Simulation summary

Compound; Case; Method; Remark; Result
bare Ru(0001); ordered monolayer of the phosphonic acid C12H27O3P (R-PO(OH)2 → RPO3* + H2, R = dodecyl), 3.17 molecules per nm², 1 per cell; rev-vdW-DF2; -; "number of gauche defects in the chains 0 per cell; average number of bonds anchoring the adsorbate to the surface 3 per molecule; mean bond length between adsorbate O and surface Ru 2.06 Å"
coincidence interface of RuAl(110) with Ta-terminated WC-type TaN(0001); matched at 6:10 surface cells, rotated by 24.7°, TaN strained by 1.6% and -0.5%; r2SCAN meta-GGA; "this method missed its lab check; an idealized interface"; work of adhesion per unit area 5.07 J/m²
amorphous phase of In-Ga-Zn-O with 5:1:6 cation stoichiometry; "Zn atom (neighbours O at 1.95, 2.07 and 2.17 Å; H at 1.65 Å; nearest metal Zn at 2.80 Å; 1.65 Å from the defect) at an O vacancy holding one H (charge 0; as H on metal; the missing O was bonded to 1 In and 3 Zn; nearest metals Zn at 1.9 Å, Zn at 2.0 Å, In at 2.2 Å, Zn at 2.2 Å and Zn at 3.1 Å)"; LAK on r2SCAN geometries; "a learned potential made the glass; it may ionize in a larger cell; this form is never the stable one in HSE06"; "s-like net spin within the atom's PAW radius 0.026 electrons; atomic p spin population (PAW sphere) 0.039 electrons; l = 2 spin population in the atom's PAW augmentation sphere 0.006 electrons"
α-cristobalite SiO2(101) with 4.9 F per nm²; etch step (*O)3SiF + HF(g) + H2O(g) → (*O)2SiF2 + *OH + H2O(g) (HF breaking the Si-O back bond, with H2O as the proton's relay), 1.63 nm² cell; r2SCAN+rVV10; -; "HOMO level of the slab before the etch step (E_vac = 0) -9.39 eV; E_LUMO − E_vac of the slab before reaction -2.33 eV; E_HOMO of the reacted slab (E_vac = 0, any gas product removed) -9.18 eV; vacuum-referenced energy of the slab's lowest unoccupied state after reaction and desorption of any volatile product -2.15 eV"